First-principles data

When 4H-SiC(000-1) covered by TiN is calculated with r2SCAN, the energy per unit interface area is 1.00 J/m^2.

When the BaMoO<sub>4</sub>(001) (I4<sub>1</sub>/a)/TiCoSb(100) (F-43m) interface is calculated with r2SCAN+rVV10 with HSE06 band edges, the VBM of BaMoO<sub>4</sub> relative to TiCoSb is -3.86 eV and the CBM of BaMoO<sub>4</sub> relative to TiCoSb is 0.26 eV.

We ran r2SCAN on AlN(0001) covered by YPt<sub>2</sub> and found that its energy per unit interface area is 1.67 J/m^2.

When Ir(111) on MgF2(101) (rutile structure) is calculated with r2SCAN+rVV10 (remark: this method failed a lab check: a work of adhesion's change between two substrates), the reversible work per unit area to separate the interface into two free surfaces is 0.54 J/m^2, the work of adhesion (limited to the metal's work of cohesion) is 0.54 J/m^2 and the angle of contact is 144 °.

When P4/mmm NbIr(110) on I4/mcm Ni2B(101) is calculated with r2SCAN+rVV10, the work per unit area to separate the interface into two free surfaces is 5.05 J/m^2, the shortest interatomic distance across the interface is 2.12 Å and the contact potential difference is -0.32 eV.

When AlAs(110) (F-43m)/InSb(110) (F-43m) is calculated with r2SCAN+rVV10, the work per unit area to separate the interface into two free surfaces is 0.65 J/m^2, the shortest interatomic distance across the interface is 2.67 Å and the interface dipole is 0.21 eV.

When the Si(100) (Fd-3m)/NaAlF<sub>4</sub>(010) (Cmcm) interface is calculated with r2SCAN+rVV10 with HSE06 band edges, the VBM of Si relative to NaAlF<sub>4</sub> is 5.03 eV and the CBM of Si relative to NaAlF<sub>4</sub> is -3.15 eV.

When Ti(10-10) (P6<sub>3</sub>/mmc)/RbLaSe<sub>2</sub>(10-14) (R-3m) is calculated with r2SCAN+rVV10, the shortest interatomic distance across the interface is 2.51 Å and the interface dipole is 1.49 eV.